r2SCAN meta-GGA predicts that wurtzite lanthanum mononitride has a total magnetic moment per atom of 0.00 μB/atom.
r2SCAN+rVV10 predicts that rosiaite-type strontium metaantimonate has a self-trapped hole (STH) binding energy of 0.77 eV and a position of the hole polaron level relative to the valence band edge of 2.03 eV.
r2SCAN meta-GGA gives GaCuLa$_2$Si [Cmcm, #63] a V/N of 23.9 Å^3/atom.
HSE06, with the vacuum from r2SCAN+rVV10 gives a (0001)-oriented surface of PbPoB$_2$O$_6$ [R$\bar{3}$, #148] an ionization energy I from DFT-HSE06 of 5.02 eV and an E$_{vac}$ − E$_C$ (HSE06) of 1.22 eV.
r2SCAN meta-GGA gives a (111)-oriented surface of NiWP [Pnma, #62] (NSP calculation) a work function φ of 4.52 eV.
LDA gives the Zr/AlN/GaN heterostructure under −2.4% strain with an 11-monolayer barrier and In in monolayer 2 of the channel (remark: planes in order from the GaN) a mean height of the potential barrier of 1.65 eV, a smallest buckling amplitude among the nitride planes of 0.58 Å, a depth of the two-dimensional electron gas of 3.42 Å and an energy difference between subbands of 1.15 eV.
HSE (32% exact exchange) with Kumagai-Oba charge correction gives an impurity atom of tin in the Al$_{27}$Ga$_{19}$In$_2$N$_{48}$ lattice a (+/−) transition level depth of 0.207 eV, an effective correlation energy U of -0.228 eV and an optical ionization energy of 1.70 eV.
a hydrogen-like model (on r2SCAN's band mass) gives H$_{\mathrm{i}}$ in TlAs$_2$O$_6$ [P$\bar{3}$1m, #162] a depth of the deepest CTL from the closest band edge of 0.02 eV and a donor transition level below the conduction band minimum of 0.02 eV.
PBEsol gives WSe2: monolayer WSe2 with 2 Nb added, and 1 Se and 2 W removed, structure 21531b an E$_{rel}$ (start = 0) of -0.31 eV.
r2SCAN meta-GGA predicts that In$_2$ZnLi$_2$O$_5$ [Cm, #8] has a ρ of 6.11 g/cc.
r2SCAN+rVV10 predicts that CeN [Fm-3m] has a maximum local magnetic moment of 0.56 Bohr magnetons, a saturation magnetic polarisation J$_s$ of 0.24 T, an absolute spin polarisation at the Fermi level of 64 % and an energy change from FM to the most stable non-FM ordering of 5 meV per magnetic atom.
PBEsol predicts that Si: silicon with 1 F and 2 Si added, structure 730f58 has an E$_{rel}$ (start = 0) of 0.30 eV.
golden rule with model ε(q) on k·p from HSE with spin-orbit coupling, exact exchange interpolated by composition predicts that +1.5%-strained Ga$_3$InAs$_4$ has a common logarithm of the Auger coefficient for the direct ehh process of -28.03 cm⁶/s.
DFT (PBE) gives a (111)-oriented surface of PtBa$_2$ [Cmcm, #63] a surface energy σ of 0.30 J/m².
r2SCAN+rVV10 gives CaBeSi [P4/nmm] a total magnetic moment per atom of 0.00 μB/atom.
r2SCAN meta-GGA predicts that ReSi [P213] has a theoretical bandgap energy of 0.00 eV. Experiment gives it a band gap of 0 eV (FeSi type, a metal, no gap).